Crystal & Space group & Theory & Bulk modulus B$_{0}$ [GPa] \\
\hline
PbZr4S8 & R-3m & r2SCAN & 43 \\
BiCoO(PO$_{4}$) & P2$_{1}$/c & r²SCAN+U & 89 \\
indium aluminum nitride InAl$_{7}$N$_{8}$ & Cm & r²SCAN+rVV10 & 201 \\
yttrium platinum silicide YPtSi & Pnma & r2SCAN & 140 \\
MgTl2SiTe4 & #121 & r2SCAN & 24 \\
bismuth copper sulfide Bi$_{5}$CuS$_{8}$ & C2 & r²SCAN+rVV10 & 52 \\
Mg6Se5S & C2/m & r²SCAN+rVV10 & 70 \\
ecandrewsite (zinc metatitanate) & - & r2SCAN & 194 \\